NiAg2Al3 in No. 123, neutral interstitial hydrogen atom, 24-atom simulation cell, with respect to the elemental phases by MACE-MPA-0 (machine-learned potential) -> formation energy 0.8 eV
MgZnO2 in No. 166, neutral oxygen-site vacancy, 28-atom simulation cell, with respect to the elemental phases by r2SCAN+D3(BJ) (remark: doubtful: it includes the strain energy of another functional's geometry) -> formation energy 5.8 eV
BaSr2P2O8 in R-3m, neutral Sr vacancy, 26-atom cell, from the pure elements by PET-OMat-S (machine-learned potential) -> formation energy 9.0 eV
Mg2TiGeO6 in No. 146, neutral antisite titanium on the magnesium sublattice (site 2 of 2), 40-atom simulation cell, with respect to the elemental phases by DFT (r2SCAN) -> formation energy 1.0 eV